{"formula": "ordered Sn0.2Ge0.8", "sg": "I-4m2, tetragonal", "case": "antimony-for-germanium substitution (site 2 of 5), x_Sb = 6.25%", "xc": "AM05", "N(E) within ~0.4 eV of E_F [states/eV per atom]": 0.173}
{"formula": "Pd2Pt4Ge3", "sg": "Amm2, orthorhombic", "xc": "AM05", "remark": "doubtful: it includes the strain energy of another functional's geometry", "E_f [eV per atom]": -0.41}
{"formula": "VSnS2Se2", "sg": "Pm, monoclinic", "case": "nanosheet, layer number N = 1", "xc": "PBE+D3(BJ)", "⟨d_NN⟩ [Å]": 2.448, "out-of-plane distance between the outermost atoms [Å]": 3.051, "unit cell dimension a [Å]": 3.469, "b-axis length [Å]": 6.421}
{"formula": "In4GaSb2As3", "sg": "Cm, monoclinic", "xc": "MACE-MPA-0+D3(BJ) (machine-learned potential)", "B_0 [GPa]": 51}
{"formula": "geikielite (magnesium metatitanate)", "case": "vanadium-for-titanium substitution, 1 in every 8 substituted", "xc": "vdW-DF-cx", "total spin magnetic moment of the cell [μ_B]": 1, "highest spin magnetic moment among all atomic sites [μ_B]": 0.866}
{"formula": "Zn6SSe4Te", "sg": "P3m1, trigonal", "case": "neutral interstitial fluorine atom, supercell of 36 atoms", "xc": "DFT-PBEsol", "largest host-atom relaxation distance [Å]": 0.256}
{"formula": "PtPdGeSi", "sg": "P21/m, monoclinic", "xc": "DFT-PBEsol", "average volume per atom [Å3/atom]": 15.4}
{"formula": "AuTe2I", "sg": "Pmma, orthorhombic", "xc": "PET-OMAD-S (machine-learned potential)", "E_f [eV per atom]": -0.15}